Simulation summary

When orthorhombic Pd₂V(100) (Immm) (12.1 Å thick film) is calculated with r²SCAN (remark: doubtful: it includes the strain energy of another functional's geometry), the surface energy γ is 2.13 J/m².
We ran vdW-DF2 on rhombohedral Cu₃Pt₅ (R-3m) (remark: doubtful: it includes the strain energy of another functional's geometry) and found that its ΔHf is 0.00 eV/atom.
When monoclinic Bi₃Ga₂SbTe₉ (Cm) is calculated with r²SCAN, the CBM effective mass is 0.52 m0.
When rhombohedral MgRh₄Sb₂Y (R-3m) is calculated with r²SCAN, the mean atomic volume is 17.4 Å³/atom.
We ran HSE06 on rhombohedral GaO₂V(11-20) (R-3m) (5.5 Å thick film) and found that its D(E) averaged from about 0.2 eV below to about 0.2 eV above EF is 0.169 states/eV per atom.
We ran LDA on a two-dimensional structure of Br₃NaSn and found that its ionisation energy is 6.59 eV.
We ran PBEsol on orthorhombic Ge₂PbSr₂(100) (Cmmm) (4.0 Å thick film) (remark: doubtful) and found that its D(E) averaged from about 0.2 eV below to about 0.2 eV above EF is 0.849 states/eV per atom.
We ran HISS on monoclinic Ru₆Ta₅Zr(001) (P2/m) (13.6 Å thick film) and found that its work function φ is 4.95 eV.